DFT-LDA run on Li2PdH4 in I4/mmm, No. 139 finished: electron effective mass = 0.32 m_e
DFT (PBEsol) run on Sc3GaO6 in R3 (remark: doubtful) finished: hole conductivity effective mass (directional harmonic mean) = 3.362 m_e
DFT (PBE) run on K2TaNbO6 in R3m, -0.75% biaxial strain in the (0001) plane finished: electron effective mass = 0.53 m_e
HSEsol run on CdS in P6_3mc, No. 186, at 12 GPa finished: computed minimum direct band gap = 2.436 eV; vs lab value: CdS (cubic, F-43m) at ambient pressure: band gap = 2.5 eV (direct)